First-principles data

DD-PBE0 on HSE06 geometries predicts that the Si_Hf–C_O complex in baddeleyite-type HfO2 (charge -1, spin 1/2, on the O site with 4 Hf at a mean 2.20 Å, about C1 symmetry, nucleus: Hf with 6 O at 2.05 to 2.30 Å and 1 C at 2.51 Å, 2.51 Å from the atom with the most spin) (remark: this charge is never the stable one; the isotropic part lacks core polarization) has a ¹⁷⁷Hf isotropic hyperfine parameter a_iso of 21.5 MHz and a ¹⁷⁷Hf anisotropic hyperfine parameter b (A∥ = a + 2b) of 2.76 MHz.